Relaxed structures from a DFT study of the reaction Si2H6* → 2 SiH3* on Si-terminated TaSi2(10-12) precovered with 15.7 F per nm²

They can include metastable forms and reference structures, such as a clean host or a free molecule. Learned potentials proposed many of the starting structures, and made any amorphous part.

A slab (F24Si60Ta27), relaxed in rev-vdW-DF2 with the first 45 atoms held:
111
Lattice="14.3049 0 0 -4.6427 10.6756 0 0 0 27.5" pbc="T T F"
Si 10.787 1.638 6
Si 6.519 2.264 6.038
Si -0.298 5.197 6
Si 9.74 5.822 6.038
Si 2.923 8.755 6
Si -1.344 9.381 6.038
Si 13.721 0.529 6.488
Si 2.636 4.087 6.488
Si 5.857 7.646 6.488
Ta 8.317 0.564 6.88
Si 4.068 1.101 6.86
Ta 11.538 4.123 6.88
Si 7.289 4.66 6.86
Ta 0.454 7.681 6.88
Si 10.509 8.218 6.86
Ta 0.257 3.004 7.31
Ta 3.478 6.563 7.31
Ta 6.698 10.121 7.31
Ta 1.67 0.107 7.74
Ta 4.891 3.665 7.74
Ta 8.112 7.224 7.74
Si 9.069 3.049 7.759
Si -2.015 6.607 7.759
Si 1.205 10.166 7.759
Si 12.182 1.921 8.132
Si 1.098 5.48 8.132
Si 4.319 9.038 8.132
Si 6.761 2.045 8.581
Si 2.493 2.671 8.62
Si 9.981 5.604 8.581
Si 5.714 6.229 8.62
Si -1.103 9.162 8.581
Si 8.935 9.788 8.62
Si 9.695 0.936 9.069
Si -1.389 4.494 9.069
Si 1.831 8.053 9.069
Si 0.042 1.508 9.442
Si 3.263 5.067 9.442
Si 6.483 8.625 9.442
Ta 4.291 0.971 9.461
Ta 7.512 4.53 9.461
Ta 10.733 8.088 9.461
Ta 10.536 3.411 9.891
Ta -0.548 6.97 9.891
Ta 2.672 10.528 9.891
Ta 11.934 0.536 10.326
Si 5.034 3.452 10.34
Ta 0.855 4.082 10.316
Ta 4.079 7.644 10.322
Si 8.26 7.023 10.35
Si -2.808 10.565 10.364
Si 8.173 2.32 10.671
Si 11.387 5.898 10.709
Si 0.309 9.464 10.662
Si 2.733 2.45 11.199
Si 5.959 6.024 11.18
Si 9.171 9.61 11.19
Si 12.811 3.114 11.278
Si 1.694 6.629 11.25
Si 4.918 10.215 11.267
Si 5.645 1.394 11.644
Si 8.921 4.961 11.636
Si -2.22 8.468 11.629
Ta 0.317 1.373 11.976
Ta 3.526 4.899 11.974
Ta 6.754 8.497 11.975
Si 2.418 9.028 12.057
Si 10.315 1.961 12.186
Si -0.772 5.513 12.155
Ta 3.416 0.187 12.432
Ta 6.579 3.81 12.402
Ta 9.777 7.386 12.414
Ta 7.869 0.886 12.814
Ta 11.162 4.458 12.823
Ta 0.056 8.068 12.771
Si 4.445 7.88 12.98
Si 1.265 4.536 13.14
Si 12.367 1.004 13.16
Si 8.772 3.236 13.622
F 0.764 2.949 13.68
F 3.986 6.393 13.715
F 7.217 10.074 13.671
Si 1.155 10.334 13.781
Si 4.033 3.366 13.987
Si 7.165 7.011 14.03
Si -3.838 10.558 14.008
F 3.537 1.745 14.105
F 6.661 5.398 14.124
Si -2.618 6.674 14.057
F 9.875 8.981 14.12
Si 4.306 9.808 14.247
F -2.22 10.147 14.334
F 5.656 3.029 14.36
F 8.774 6.686 14.384
F -1.313 7.722 14.443
F 9.669 4.231 14.64
F 1.142 7.299 14.607
F 12.166 3.704 14.68
F 8.354 2.117 14.826
Si 12.17 2.127 15.249
Si 1.071 5.72 15.189
F 1.058 10.124 15.4
F 0.436 0.34 15.498
F 3.58 3.808 15.46
F 6.679 7.498 15.475
F 11.217 6.586 15.599
F 5.003 9.81 15.694
F -0.344 5.609 15.914
F 10.798 1.958 16.029
F 2.15 5.82 16.343
F 13.293 2.268 16.355
